When an O atom (bonded to 2 In and 1 Ga; 3.08 Å from the defect) at interstitial H (charge -1; as H on metal; nearest metals In at 1.8 Å, Ga at 1.9 Å, Ga at 2.7 Å, Ga at 3.2 Å and In at 3.2 Å) in amorphous In-Ga-Zn-O (In:Ga:Zn = 2:1:1) is calculated with r²SCAN (remark: such values missed their lab check; a learned potential made the glass; the structure isn't a minimum in HSE06; usually not the lowest form at this charge; includes a lasting rearrangement of the glass), the C_Q (e²qQ/h) of ¹⁷O is 4.86 MHz and the η (EFG) is 0.06.
We ran HSE06 at r2SCAN's lattice on the (Ga_{In}–N_{O}) defect complex in cubic In2O3 (charge +2, C1 symmetry, local vibrational mode: the 2nd highest of 2, mainly a stretch of Ga-N) (remark: its lab check passed, but had no case like this; may lie within the host's longitudinal optical band) and found that its harm. freq. is 637 cm-1.
When the etch step *TaO + *Cl → TaOCl(g) (the Ta is an adatom, and takes Cl from the terrace) on Ta(110) bearing 4.9 terrace Cl per nm² (1.23 nm² cell) is calculated with transition-state theory on rev-vdW-DF2//r2SCAN+rVV10 (remark: not checked against measurements; a higher saddle may lie on the way; its electronic state is in doubt; other bonds change too; the products lie above the transition state), the log10(k [s⁻¹]) of the activated step at 25 °C is 6.9, the log10(k [s⁻¹]) of the activated step at 250 °C is 9.3 and the log10(k [s⁻¹]) of the activated step at 600 °C is 10.5.
When the product complex of the gas-phase protolysis Co(Me-amd)2 + HI → Co(Me-amd)I + HMe-amd (quartet; HMe-amd: N,N'-dimethylacetamidine, Me-amd: N,N'-dimethylacetamidinate) is calculated with ωB97X-D3(BJ), the S_rel (298 K, 1 bar, separated reactants as zero) is -139.9 J/(mol K), the sum of Hirshfeld charges on the atoms of the first reactant is 0.24 e and the total spin population on the atoms of the first reactant is 2.91.
We ran G0W0@ωB97X-D3(BJ)//ωB97X-D3(BJ) on gaseous Ni(CO)2(NH3) (name: amminedicarbonylnickel) (remark: not checked against measurements) and found that its negative of the energy of occupied level 1 relative to vacuum, counted from the highest, degenerate levels grouped is 7.0 eV, its negative of the energy of occupied level 2 relative to vacuum, counted from the highest, degenerate levels grouped is 7.2 eV, its negative of the energy of occupied level 3 relative to vacuum, counted from the highest, degenerate levels grouped is 7.4 eV, its negative of the energy of occupied level 4 relative to vacuum, counted from the highest, degenerate levels grouped is 7.4 eV, its negative of the energy of occupied level 5 relative to vacuum, counted from the highest, degenerate levels grouped is 7.7 eV and its negative of the energy of occupied level 6 relative to vacuum, counted from the highest, degenerate levels grouped is 13.2 eV.
We ran rev-vdW-DF2 on r2SCAN+rVV10 geometries on the reaction Si-Si + NH3 → Si-NH2 + H-Si of one molecule with one Si-Si bond in silicon-rich hydrogenated amorphous silicon nitride (SiN:H) with 13% H (modelled as Si52N56H16) (lowest found in a search over such bonds) (remark: the same calculation in r2SCAN+rVV10 missed its lab check on reaction energies; the glass is a bond-switching model) and found that its reaction energy ΔE referenced to the isolated molecule and the bare glass, negative if favorable is -2.22 eV.
When the aqueous cleavage of the Si-C bond of Si(OH)3-CH3 (a cluster model of a low-k organosilicate) by water (1 further explicit water, in pure water, direct path with no adduct) is calculated with LC-ωPBE-D3(BJ)/SMD//B3LYP-D4 (remark: this method missed its lab check), the free energy of activation ΔG_act (25 °C, max. rise from reactants or any prior minimum) is 208.1 kJ mol⁻¹ and the log10 k (Eyring, per bond, k in s⁻¹, 25 °C, pure water) is -23.7.
When Rh migration by the interstitial mechanism in RuSi in Pm-3m is calculated with PBEsol on r2SCAN geometries (remark: not checked against measurements), the migration energy for three-dimensional diffusion is 0.58 eV and the solution energy at the highest saddle point, relative to bulk Rh is 7.51 eV.
When the (N_{P}–Zn_{Ga}) defect complex in zinc-blende GaP (charge -1, C3v symmetry, atom: the defect's N, with 3 Ga and 1 Zn as neighbours) is calculated with r²SCAN, the on-site force constant along the stiffest axis (all other atoms fixed) is 13.2 eV/Å², the intermediate principal value of the onsite force-constant tensor Φ_ii (all other atoms clamped) is 13.2 eV/Å² and the lowest eigenvalue of the single-atom Hessian (all other atoms frozen) is 9.24 eV/Å².
We ran LDA on wurtzite AlN with Sr on 4.17% of the cation sites and Ti on 4.17% of the cation sites (stress-free, one quasi-random Al44Sr2Ti2N48 cell, uniform polarization reversal through the layered hexagonal structure) (remark: not checked against measurements) and found that its polarization reversal barrier is 200.1 meV per formula unit, its reaction energy of polarization switching, E_final − E_initial, without dopant rearrangement is 8.3 meV per formula unit and its spontaneous polarization P_s (half the switched charge along c) is 131.5 μC cm⁻².
We ran r2SCAN+rVV10 on polar orthorhombic (Pca21) ZrO2 with Ca on 6.25% of the cation sites and compensating vacancies on 3.12% of the O sites ((001) film at 0% biaxial strain, one quasi-random Zr30Ca2O62 cell, single domain, axis 1 the long one and 3 along the polarization as counted from fluorite) (remark: not checked against measurements; the polar phase is strongly distorted) and found that its elastic stiffness constant C44 is 71 GPa, its elastic stiffness constant C55 is 63 GPa and its elastic stiffness constant C66 is 83 GPa.
When silicon substituted for carbon near the interface of SiO2 with the (1-100) face of 4H-SiC (2.1 Å into the 4H-SiC from interface 2, at a site bonded to 4 Si) is calculated with HSE (remark: one site in one model; its rebonding leaves an atom further out short of a bond), the total spin moment in charge state +4 is 0.00 μ_B, the Si–O bond length, the shortest bond of the Si atom, in charge state +4 is 1.634 Å and the IAO charge of the Si atom, charge state +4 is 1.05 e.
We ran RPBE//rev-vdW-DF2 on AlHCl* → AlCl* + H* on D0₂₃-ZrAl3(110), Al-terminated (remark: this method puts whole depositions too far uphill) and found that its Δ_rE for separately adsorbed species is 0.09 eV.
We ran GGA-PBEsol on copper occupying nickel sites at a Σ7 (321)/[-111] symmetrical tilt boundary in NiAl with the CsCl structure (1.09 solute atoms per nm²) (remark: not checked against measurements) and found that its segregation energy from the same sort of site in bulk NiAl (negative if bound) at the most stable site is -0.29 eV.
We ran r2SCAN + T-matrix and Boltzmann transport on a Mo_{Zn} center in B4 OZn (charge +2, 2 unpaired electrons, no free-carrier scattering, 1e20 defects/cm³, averaged over directions) (remark: this method missed its lab check on dopants that give free carriers; the defect's scattering is probably a little low; leaves out scattering by the defect's spin or reorientation; rough, as an atom is too loosely held to be harmonic; its structure depends on the supercell's size) and found that its phonon thermal conductivity at 200 K is 36.4 W/(m K), its phonon thermal conductivity at 400 K is 20.8 W/(m K) and its phonon thermal conductivity at 600 K is 14.3 W/(m K).
We ran LAK on r2SCAN geometries on an O atom (bonded to 3 In and 1 Zn; to 2 In and 2 Zn without the defect; 3.85 Å from the defect) at interstitial H (charge -1; as H on metal; nearest metals Zn at 1.7 Å, Zn at 1.8 Å, Zn at 1.9 Å, Ga at 3.5 Å and In at 3.5 Å) in amorphous In-Ga-Zn-O (In:Ga:Zn = 2:1:3) (remark: such values missed their lab check; a learned potential made the glass; usually not the lowest form at this charge; includes a lasting rearrangement of the glass) and found that its C_Q (e²qQ/h) of ¹⁷O is -2.36 MHz.
When a Ge dangling bond (backed by two Si and one Ge) with added SH near the interface of SiO2 on relaxed Si0.5Ge0.5(001) (0.9 Å into the Si0.5Ge0.5 from interface 1) is calculated with r²SCAN (remark: one site in one model; the site was built around H, so may be tight; a lower structure may be missing; not checked against measurements), the passivation reaction energy (negative if exothermic) exchanging atoms with orthorhombic S8 and H2 molecules (Fermi level at mid-gap of Si0.5Ge0.5) is -0.92 eV and the passivation energy using H2S, liberating 1/2 H2, negative when exothermic, with E_F at gap centre of Si0.5Ge0.5 is -0.64 eV.
When the reaction O-H* + O-Hf(C5H5)(NMe2)2* → (O)2Hf(C5H5)(NMe2)* + HNMe2 (later ligand exchange; following O-H* + HfCp(NMe2)3 → O-Hf(C5H5)(NMe2)2* + HNMe2; the grafted Hf is bonded to one O of the surface) on amorphous Ta2O5 with 4.7 OH per nm² (1.27 nm² cell) is calculated with HSE06-D3(BJ)//r2SCAN+rVV10 (remark: one patch of a glass that a learned potential made; the starting surface has a lower form), the lowest unoccupied energy level of the product slab with respect to vacuum, without any gaseous by-product is -2.22 eV.
When a C atom (bonded to O and S, and to 2 Mo of the surface) of intact adsorbed COS on bare (110)-oriented molybdenum surface (coverage 0.89 per nm²) is calculated with RPBE ΔSCF on r2SCAN+rVV10 geometries (remark: not checked against measurements; partly dissociated, with a bond stretched by over 18%; at best metastable, as a reacted form is lower), the C 1s BE shift (adsorbate-free surface WF added, ref. C bound to O and S in COS gas) is -5.73 eV.
We ran PBEsol ΔSCF on r2SCAN geometries on an N atom (bonded to 1 Al at 1.86 Å and 3 Ta at 2.11 to 2.34 Å; bonded to the added Al; in the electrode's outer plane) at Al on Ta's site (0.3 Å outside the electrode's outer plane) in a stack of m-HfO2(001) between two TaN(001) contacts (remark: atoms' shifts narrowly missed their lab check; one small model of the interface; the stack has a lower, rebuilt form; includes a wider rearrangement of the stack) and found that its N 1s core-electron binding energy (CEBE) from the Fermi level, with one-line calibration to experiment is 396.94 eV, its N 1s XPS chemical shift from the mean line of the electrode interior in the defect-free stack is -1.07 eV, its N 1s ΔBE (initial-state part, ref. mean BE inside the electrode without the defect) is -1.23 eV and its total minus initial-state N 1s core-level shift, both measured from the mean line inside the electrode in the defect-free model is 0.16 eV.
When ZrN in Fm-3m (under a constant hydrostatic pressure of 4 GPa, in tension along [111], other stresses relaxed, stress and strain counted from the hydrostatic state) is calculated with GGA-PBEsol (remark: past the first instability in r2SCAN), the true stress at 22.5% elongation is 70.2 GPa, the true stress at 25% elongation is 76.2 GPa, the true stress at 27.5% elongation is 81.5 GPa, the true stress at 30% elongation is 86.3 GPa, the true stress at 32.5% elongation is 90.5 GPa and the true stress at 35% elongation is 93.9 GPa.
We ran RPBE//rev-vdW-DF2 on the reaction Ru(C6H6)(chd)* → Ru(cyclo[CCHCHCHCHCH])(chd)* + H* on Ru(10-15) precovered with 5.9 O per nm² (1.69 nm² cell, chd: 1,3-cyclohexadiene) (remark: the layer rearranges into a higher form than its reference, and a lower one may exist; an adsorbate's ring lies on the surface, and has nearly left its metal; the search may have missed a lower arrangement of the layer) and found that its transition-state energy relative to the adsorbed reactant is 0.58 eV.
When an N atom (in NH4, which has no bond to the surface; bonded to 4 H; donating 3 H bonds to S) of reacted NH3 (turned into NH4 (with H from the slab, with no bond to the surface)) on zinc-blende ZnS(110) with as many H2S as top-layer Zn, one in three dissociated to SH and H (coverage 0.82 per nm²) is calculated with r2SCAN ΔSCF on r2SCAN+rVV10 geometries (remark: its lab check passed, but had no case like this; the surface is metastable, as it has a lower form; other products may be lower), the BE(N 1s) relative to E_vac of the surface prior to adsorption (single-line experimental calibration) is 407.10 eV.
When an Ag_{Si} center in 3C-CSi in F-43m, No. 216 (3C polytype, charge -2, spin 1/2, about C3v symmetry, nucleus: C with 3 Si at 1.80 to 1.81 Å and 1 Ag at 2.15 Å, 3.51 Å from the atom with the most spin, mean of 3 alike) is calculated with DD-PBE0 on HSE06 geometries, the ¹³C Fermi contact term a is 3.71 MHz, the dipolar ¹³C hyperfine coupling constant T (A∥ = a_iso + 2T) is 5.23 MHz and the integrated spin magnetization in the atom's Voronoi volume is 0.053 electrons.
We ran optB88-vdW//rev-vdW-DF2 on Rh(Me-amd)(CO)2 adsorbed on Rh(111) precovered with 1.9 Me-amd per nm² (1.57 nm² cell, Me-amd: N,N'-dimethylacetamidinate) (remark: the same calculation in rev-vdW-DF2 missed its lab check on clean surfaces; a ligand is bound by another atom than usual; it binds differently on the clean surface) and found that its adsorption energy difference from the bare surface (positive if weaker) is 0.08 eV.
We ran r²SCAN on Ta at the coincidence interface of Mo(110) with Si-terminated 3C-SiC(111) (substituting for Mo 3.1 Å from the interface plane, one solute atom per 0.84 nm², matched at 6:5 surface cells, rotated by 19.5°, SiC strained by 2.3% and 0.2%) (remark: not checked against measurements; an idealized interface, with no sites tried inside the SiC) and found that its energy of the segregated solute minus that of the solute on a substitutional site in bulk Mo is 0.10 eV.
When a Zn atom (bonded to 4 O; 3.46 Å from the defect) at interstitial H (charge -1; as a hydroxyl; nearest metals Ga at 2.4 Å, Zn at 2.7 Å, Ga at 2.7 Å, Ga at 3.0 Å and Zn at 3.1 Å) in amorphous oxide of Ga and Zn in the atomic ratio 2:1 is calculated with HSE06 on r2SCAN geometries (remark: such values missed their lab check; a learned potential made the glass; metals trap two of the electrons), the zinc-67 quadrupolar coupling C_Q is 23.9 MHz.
We ran transition-state theory on RPBE with r2SCAN+rVV10's prefactor on an individual Sb atom on the (0001) surface of Mg (remark: the same calculation in r2SCAN+rVV10 missed its lab check on barriers) and found that its per-path rate constant for hopping in the lowest-barrier direction at 25 °C is 4e+10 s⁻¹ and its per-path rate constant for hopping in the lowest-barrier direction at 100 °C is 8.8e+10 s⁻¹.
When a vanadium dopant on a Ga site in β-Ga2O3 in C2/m, No. 12 (charge 0, spin 1, on the Ga site with 6 O at a mean 2.00 Å, about Cs symmetry) is calculated with DD-PBE0 on HSE06 geometries, the sum of Ga atomic spin populations is 0.03 electrons, the sum of O atomic spin populations is 0.11 electrons and the sum of V atomic spin populations is 1.86 electrons.
When an O atom (neighbours In at 2.07 Å (which has 5 O), In at 2.16 Å (5 O), In at 2.17 Å (5 O), In at 2.30 Å (5 O)) in amorphous In-Ga-Zn oxide (In:Ga:Zn = 3:2:1) (defect-free, quenched sample 6, 1 eV broadening, energy scale calibrated to ZnO's measured peak) is calculated with LAK with a full core hole on r2SCAN geometries (remark: not checked against measurements; a learned potential made the glass), the O K-edge absorption intensity at the top of peak 1 of 2 (as a cross section) is 1.11 Mb and the O K-edge XAS intensity at the top of peak 2 of 2 (as a cross section) is 0.89 Mb.
We ran r²SCAN on an O atom (bonded to 4 Zn; 2.75 Å from the defect) at interstitial H (charge -1; as H on metal; nearest metals Zn at 1.6 Å, Zn at 1.7 Å, Ga at 3.3 Å, Zn at 3.4 Å and Zn at 3.5 Å) in amorphous Ga-Zn oxide (Ga:Zn = 1:5) (remark: such values missed their lab check; a learned potential made the glass; usually not the lowest form at this charge; includes a lasting rearrangement of the glass) and found that its C_Q (e²qQ/h) of ¹⁷O is -1.93 MHz and its η (EFG) is 0.64.
When NTa in P-62m, No. 189 (ε-phase structure, in tension along [0001], other stresses relaxed) is calculated with r²SCAN (remark: not checked against measurements; in r2SCAN an instability sets in before the peak), the engineering tensile strain at peak stress is 32.5 %.